{"formula": "YMg4Ga2", "sg": "P42/mnm", "xc": "DFT-r2SCAN", "interband contribution to ε2 at 3 eV": 15, "interband contribution to ε2 at 5 eV": 4.4}
{"formula": "TiIrAu", "sg": "Cmcm", "xc": "DFT-r2SCAN", "interband contribution to ε2 at 3 eV": 26, "interband contribution to ε2 at 5 eV": 10}
{"formula": "ZrAt2Cl", "sg": "Cmcm", "xc": "r2SCAN+rVV10", "interband contribution to ε2 at 3 eV": 6.3, "interband contribution to ε2 at 5 eV": 5.7}
{"formula": "PaSc3Tc3", "sg": "R3m", "xc": "DFT-r2SCAN", "interband contribution to ε2 at 0.5 eV": 51, "interband contribution to ε2 at 0.75 eV": 21, "interband contribution to ε2 at 1 eV": 22, "interband contribution to ε2 at 1.25 eV": 24, "interband contribution to ε2 at 1.5 eV": 29, "interband contribution to ε2 at 2 eV": 30}
{"formula": "Co3RuSb8", "sg": "P2/m", "xc": "DFT-r2SCAN", "interband contribution to ε2 at 0.5 eV": 5.7, "interband contribution to ε2 at 0.75 eV": 9.1, "interband contribution to ε2 at 1 eV": 9.5, "interband contribution to ε2 at 1.25 eV": 10, "interband contribution to ε2 at 1.5 eV": 11, "interband contribution to ε2 at 2 eV": 19}
{"formula": "Ba3Pt2Zn9", "sg": "Immm", "xc": "DFT-r2SCAN", "interband contribution to ε2 at 3 eV": 9.0, "interband contribution to ε2 at 5 eV": 4.6}
{"formula": "Sr2PdSi3", "sg": "Fmmm", "xc": "DFT-r2SCAN", "interband contribution to ε2 at 3 eV": 10, "interband contribution to ε2 at 5 eV": 5.7}
{"formula": "CaSnBi", "sg": "Cmcm", "xc": "r2SCAN+rVV10", "interband contribution to ε2 at 0.5 eV": 70, "interband contribution to ε2 at 0.75 eV": 45, "interband contribution to ε2 at 1 eV": 31, "interband contribution to ε2 at 1.25 eV": 24, "interband contribution to ε2 at 1.5 eV": 25, "interband contribution to ε2 at 2 eV": 18}
{"formula": "LaMgCuGa2", "sg": "I-4m2", "xc": "DFT-r2SCAN", "interband contribution to ε2 at 3 eV": 13, "interband contribution to ε2 at 5 eV": 9.5}
{"formula": "TaCoIrZn", "sg": "F-43m", "xc": "DFT-r2SCAN", "interband contribution to ε2 at 0.5 eV": 36, "interband contribution to ε2 at 0.75 eV": 29, "interband contribution to ε2 at 1 eV": 17, "interband contribution to ε2 at 1.25 eV": 12, "interband contribution to ε2 at 1.5 eV": 17, "interband contribution to ε2 at 2 eV": 18}
{"formula": "MnCoZn", "sg": "I4mm", "xc": "DFT-r2SCAN", "interband contribution to ε2 at 0.5 eV": 23, "interband contribution to ε2 at 0.75 eV": 8.6, "interband contribution to ε2 at 1 eV": 8.7, "interband contribution to ε2 at 1.25 eV": 12, "interband contribution to ε2 at 1.5 eV": 16, "interband contribution to ε2 at 2 eV": 18}
{"formula": "Ca3In2Ge3", "sg": "Cmcm", "xc": "DFT-r2SCAN", "interband contribution to ε2 at 0.5 eV": 35, "interband contribution to ε2 at 0.75 eV": 33, "interband contribution to ε2 at 1 eV": 21, "interband contribution to ε2 at 1.25 eV": 20, "interband contribution to ε2 at 1.5 eV": 19, "interband contribution to ε2 at 2 eV": 25}
{"formula": "Ba2Ag4SnSb3", "sg": "P-4m2", "xc": "r2SCAN+rVV10", "interband contribution to ε2 at 0.5 eV": 78, "interband contribution to ε2 at 0.75 eV": 30, "interband contribution to ε2 at 1 eV": 17, "interband contribution to ε2 at 1.25 eV": 11, "interband contribution to ε2 at 1.5 eV": 7.0, "interband contribution to ε2 at 2 eV": 9.2}
{"formula": "W2Rh5Pt", "sg": "Amm2", "xc": "DFT-r2SCAN", "interband contribution to ε2 at 3 eV": 39, "interband contribution to ε2 at 5 eV": 10}
{"formula": "YScSn", "sg": "P4/nmm", "xc": "DFT-r2SCAN", "interband contribution to ε2 at 0.5 eV": 26, "interband contribution to ε2 at 0.75 eV": 20, "interband contribution to ε2 at 1 eV": 12, "interband contribution to ε2 at 1.25 eV": 15, "interband contribution to ε2 at 1.5 eV": 15, "interband contribution to ε2 at 2 eV": 19}
{"formula": "Hf2Zr3NbN6", "sg": "C2/m", "xc": "DFT-r2SCAN", "interband contribution to ε2 at 0.5 eV": 83, "interband contribution to ε2 at 0.75 eV": 78, "interband contribution to ε2 at 1 eV": 70, "interband contribution to ε2 at 1.25 eV": 33, "interband contribution to ε2 at 1.5 eV": 17, "interband contribution to ε2 at 2 eV": 6.4}